According to r2SCAN+rVV10, triclinic C10H12AgF3N2O2 (#2) has an average partial charge on silver by Bader partitioning of 0.66 e, an average partial charge on carbon by Bader partitioning of 0.58 e, an average partial charge on oxygen by Bader partitioning of -1.25 e, an average partial charge on nitrogen by Bader partitioning of -1.29 e, an average partial charge on hydrogen by Bader partitioning of 0.06 e and an average partial charge on fluorine by Bader partitioning of -0.68 e.
According to r2SCAN+rVV10, CH3N4NaO2 (P21/c) has a ΔEf of -0.61 eV atom⁻¹.
According to r2SCAN+rVV10, monoclinic AgBr2Cl6 (#15) has a theoretical band gap Eg of 0.50 eV.
At the r2SCAN+U level, tetragonal GaCr2O6 (#136) shows a μ0M of 0.40 T and a P(EF) of 100 %.
At the r2SCAN+rVV10 level, K2PmInCl6 (R3) shows an ab-plane hole mass of 1.9 mₑ and a hole effective mass along the c axis of 2.4 mₑ.
At the r2SCAN+U level, defect antifluorite Li6CoO4 shows a Bader volume averaged over Li sites of 2.9 Å³, a Bader volume averaged over Co sites of 11.9 Å³ and a Bader volume averaged over O sites of 17.1 Å³.
At the DFT (r2SCAN) level, Cm6ZrO12 (R-3) shows a local magnetic moment on Cm of 6.13 μB.
According to DFT (r2SCAN), hexagonal Sc3IrPd2Al3 (#189) has a CIE L* of 77, a CIELAB red-green coordinate a* of 2, a b* (CIELAB color) of 11 and a chroma in the CIE L*a*b* colour space of 11.
According to hybrid DFT (HSE06), orthorhombic AcTeI (#59) has a theoretical Eg (direct) of 2.82 eV, a theoretical electronic band gap Eg with SOC included of 2.61 eV and a theoretical lowest direct bandgap including spin-orbit interaction of 2.61 eV.
According to r2SCAN+rVV10, ZnAuTe2 (I-42d) has a hyperbolic spectral bandwidth Δ(ħω) of 0.00 eV and an average interband ε₂ between 800 and 2500 nm of 13.
At the DFT (r2SCAN) level, trigonal MgRu2O6 (#162) shows a conduction-band effective mass parallel to the ab plane of 1.6 mₑ and an electron effective mass along the c axis of 5.7 mₑ.
At the DFT (r2SCAN) level, monoclinic Sr2GaAsN (#11) shows a m(As) of 0.04 μB and a m(N) of 0.03 μB.
According to r2SCAN+rVV10, C12H12BrNO5 (P21) has an electron effective mass me* along the a direction of 2.4 mₑ and a b-axis electron effective mass of 12 mₑ.
According to r2SCAN shifted to the HSE06 gap, LiNbO3-type PbZnO3 (R3c) has a refractive index extrapolated to infinite wavelength of 2.38, an optical permittivity ε_opt of 5.66, a n at 589 nm of 2.75, a birefringence in the long-wavelength limit of 0.109, an optical anisotropy Δn (589 nm) of 0.038 and a direct absorption onset at α = 1 μm⁻¹ of 1.94 eV.
At the r2SCAN+U level, Li2UF5 (Pmmn) shows a conduction-band effective mass of 0.86 mₑ.
According to r2SCAN+U, rhombohedral RbU(BO3)2 (#148) has a theoretical band gap Eg of 2.63 eV.
At the hybrid DFT (HSE06) level, monoclinic C4H16Fe3N4Se4 (#15) shows a theoretical band gap Eg of 2.21 eV.
At the r2SCAN+U level, orthorhombic BiFeO4 (#65) shows a modulus of elasticity in shear of 81.4 GPa, a Young's modulus of 212 GPa, a Poisson ratio (ν) of 0.30, a ρ of 7.53 g/cc, a B of 173 GPa and an AU of 1.6.
At the DFT (r2SCAN) level, monoclinic K3Sc2InO6 (#12) shows an electron effective mass mn* (density of states) of 0.51 mₑ, an effective conduction band density of states (300 K) of 9.1e+18 per cm³, an E_CB2 − E_CB1 of 1.05 eV, an effective mass of holes of 3.9 mₑ, a hole density-of-states effective mass of 7.8 mₑ and an effective density of states at the valence band edge at 300 K of 5.5e+20 per cm³.
According to r2SCAN+U, tetragonal Cs2BaNpF8 (#119) has a volume of 20.3 Å³ per atom.
At the DFT (r2SCAN) level, orthorhombic Ta2C (#60) shows an average interband ε₂ between 800 and 2500 nm of 37.
According to r2SCAN+rVV10, monoclinic Sn3AsSe2 (#15) has a Bader volume averaged over Sn sites of 22.8 Å³, a Bader volume averaged over As sites of 27.0 Å³ and a Bader volume averaged over Se sites of 28.9 Å³.
According to r2SCAN+rVV10, monoclinic Ba2SrIn2Sb4 (#12) has an ε″ (interband, 0.5 eV) of 2.4, an ε″ (interband, 0.75 eV) of 2.8, an ε″ (interband, 1 eV) of 5.8, an ε″ (interband, 1.25 eV) of 9.0, an ε″ (interband, 1.5 eV) of 8.2 and an ε″ (interband, 2 eV) of 10.
According to DFT (r2SCAN), orthorhombic BaLaAu3 (#63) has a density of states at the Fermi energy including spin-orbit interaction of 0.52 per eV per atom.
At the r2SCAN shifted to the HSE06 gap level, triclinic Na4PbO4 (#2) shows a direct absorption onset at α = 1 μm⁻¹ of 2.83 eV, a theoretical energy difference ΔE (absorption onset minus band gap) of 0.02 eV, a direct absorption onset at α = 10 μm⁻¹ of 3.20 eV, a direct contribution to the absorption coefficient at 589 nm of 0.00 per μm and a η_max of an ideal 0.5 μm thick solar cell (direct transitions only) of 6.6 %.
At the r2SCAN+rVV10 level, orthorhombic Ta3WSe2S6 (#44) shows a volume of 19.8 Å³ per atom.
According to DFT (r2SCAN), HfFeAl2 (Pnma) has a volume of 15.8 Å³ per atom.
According to DFT (r2SCAN), tetragonal Fe4AuAl5 (#123) has a 3d-projected electron count per Fe site in the occupied bands of 7.0, a centre of gravity of the occupied Fe 3d states with respect to the Fermi energy of -2.23 eV, a 5d-projected electron count per Au site in the occupied bands of 9.6, a centre of gravity of the occupied Au 5d states with respect to the Fermi energy of -6.09 eV, a 3p-projected electron count per Al site in the occupied bands of 2.4 and a centre of gravity of the occupied Al 3p states with respect to the Fermi energy of -4.34 eV.
At the DFT (r2SCAN) level, tetragonal CaNi4Si6 (#121) shows a calcium 3d density of states at the Fermi energy per eV per calcium atom of 0.25, a nickel 3d density of states at the Fermi energy per eV per nickel atom of 0.28 and a silicon 3p density of states at the Fermi energy per eV per silicon atom of 0.26.
According to r2SCAN+SOC, AcBeGeH (P3m1) has an electronic band gap at the r2SCAN+SOC level of 0.74 eV.
According to DFT (r2SCAN), rhombohedral Ca2EuIrO6 (#148) has an unscreened plasma frequency of 1.12 eV, a Fermi velocity vF (rms) of 1.38 ×10⁵ m/s, a figure of merit ρ0λ of 63.8 ×10⁻¹⁶ Ω m², a smallest intraband plasma frequency of 1.02 eV, a plasma frequency along the direction where it is highest of 1.30 eV and a ρλ along the most favorable axis of 48.6 ×10⁻¹⁶ Ω m².
At the r2SCAN+rVV10 shifted to the HSE06 gap level, K2SrHgCl6 (R3) shows an ordinary index no at 589 nm (E ⊥ c) of 1.73 and a n (E ∥ c, λ = 589 nm) of 1.72.